Calculated properties

According to PBEsol on HSE06 geometries, Ge on Zr's site in monoclinic ZrO2 (P21/c) (charge +1, spin 1/2, about C1 symmetry, nucleus: Zr with 7 O at 2.03 to 2.22 Å, 2.21 Å from the atom with the most spin) (remark: the isotropic part lacks core polarization) has an axial hyperfine parameter b of ⁹¹Zr (defined by A∥ = a + 2b) of -0.58 MHz.

At the r2SCAN on HSE06 geometries level, the point defect Fe_Hf in monoclinic HZO (HfZrO4) (Pc) (polar orthorhombic phase, Hf and Zr in alternate (001) planes, charge 0, spin 3, about C1 symmetry, nucleus: Zr with 7 O at 2.02 to 2.29 Å, 3.69 Å from the atom with the most spin) (remark: hardly checked against measurements for such a metal; a lower, rearranged state exists; the isotropic part lacks core polarization; in a test radical the isotropic part was over 25% off the all-electron value) shows an axial hyperfine parameter b of ⁹¹Zr (defined by A∥ = a + 2b) of -0.30 MHz.